DFT results

formula  space group  method  remark  result
Hf3Zr3As3PN2  Cm  PBEsol  -  electronic DOS in a window of about ±0.4 eV centered on the Fermi energy 0.164 states/eV per atom; modulus of rigidity (Hill average) 106.2 GPa; E_VRH 262.6 GPa; highest Γ-point phonon frequency of the simulation cell 458.2 1/cm; energy of mixing ΔE_mix (reference states: HfZrAsP and HfZrAsN, both in space group R3m) 48.49 meV/atom; VRH Poisson's ratio 0.236
ScZn2  Fd-3m  HSE06  -  electronic DOS in a window of about ±0.4 eV centered on the Fermi energy 0.586 states/eV per atom
HfV₂PtS₈  C2/m  PBEsol+SOC  -  electronic DOS in a window of about ±0.4 eV centered on the Fermi energy 0.454 states/eV per atom; largest atomic spin magnetic moment 0.943 Bohr magnetons; largest orbital moment magnitude on any atom 0.020 Bohr magnetons
V₃Mn₆Zn₂Cd  Cmmm  AM05  doubtful  electronic DOS in a window of about ±0.4 eV centered on the Fermi energy 0.719 states/eV per atom; degree of spin polarisation around EF -16.85 %; largest atomic spin magnetic moment 2.601 Bohr magnetons
AlB2-type VB₂  -  r2SCAN  -  electronic DOS in a window of about ±0.4 eV centered on the Fermi energy 0.371 states/eV per atom
CoPt₂Ni  C2/m  r2SCAN  -  electronic DOS in a window of about ±0.4 eV centered on the Fermi energy 0.815 states/eV per atom; degree of spin polarisation around EF -60.46 %; highest Γ-point phonon frequency of the simulation cell 252.4 1/cm; largest atomic spin magnetic moment 2.062 Bohr magnetons
TiTaVC₂  C2  r2SCAN+SOC  -  electronic DOS in a window of about ±0.4 eV centered on the Fermi energy 0.445 states/eV per atom; energy of mixing ΔE_mix (reference states: TiTa₂C₂ and TiV₂C₂, both in space group Immm) 36.05 meV/atom
RhCdIn  Imma  LDA  -  electronic DOS in a window of about ±0.4 eV centered on the Fermi energy 0.349 states/eV per atom; energy of mixing ΔE_mix (reference states: RhIn₂ and RhCd₂, both in space group I4/mcm) -48.14 meV/atom
PtCo₃Ge₂  P4mm  HSE06  -  electronic DOS in a window of about ±0.4 eV centered on the Fermi energy 0.314 states/eV per atom; degree of spin polarisation around EF 3.01 %; largest atomic spin magnetic moment 2.009 Bohr magnetons
Y₆AgAu₃In₂  I4mm  HSEsol  -  electronic DOS in a window of about ±0.4 eV centered on the Fermi energy 0.478 states/eV per atom; energy of mixing ΔE_mix (reference states: Y₃Ag₂In and Y₃Au₂In, both in space group P4/mmm) -3.333 meV/atom
PtAlGe  F4̄3m  r2SCAN  doubtful  electronic DOS in a window of about ±0.4 eV centered on the Fermi energy 0.307 states/eV per atom
In₅B₂Sb₃As₄  R3m  OFR2  -  electronic DOS in a window of about ±0.4 eV centered on the Fermi energy 0.098 states/eV per atom